Computed values

[PBEsol] FePt2Zn [P4/mmm], Au dopant on a Fe site (Au_Fe), sublattice concentration 1/8: near-Fermi-level density of states (DOS, window half-width ≈ 0.4 eV) = 0.532 states/eV per atom, spin polarisation near the Fermi level = -43.96 %, total magnetization of the cell = 24.76 μ_B, maximum local spin moment = 3.091 μ_B
[r2SCAN+rVV10] YPd5Al [P4/mmm]: near-Fermi-level density of states (DOS, window half-width ≈ 0.4 eV) = 0.347 states/eV per atom
[HSE06] InSnBi [P3m1], neutral Bi vacancy (V_Bi), supercell of 27 atoms: near-Fermi-level density of states (DOS, window half-width ≈ 0.4 eV) = 0.474 states/eV per atom
[HSE06] BaPt4In [F-43m] (remark: doubtful): near-Fermi-level density of states (DOS, window half-width ≈ 0.4 eV) = 0.272 states/eV per atom
[MS-PBEl] Ag3Al5 [P3m1]: near-Fermi-level density of states (DOS, window half-width ≈ 0.4 eV) = 0.356 states/eV per atom
[HSE06] Zr6MnSn2 [P-62m]: near-Fermi-level density of states (DOS, window half-width ≈ 0.4 eV) = 0.789 states/eV per atom
[r2SCAN+rVV10] Co8Ga7Ni [Cmmm], intermediate defect pair: near-Fermi-level density of states (DOS, window half-width ≈ 0.4 eV) = 0.666 states/eV per atom
[vdW-DF3-opt2] Sn2Si5C4Ge3 [Cm]: near-Fermi-level density of states (DOS, window half-width ≈ 0.4 eV) = 0.156 states/eV per atom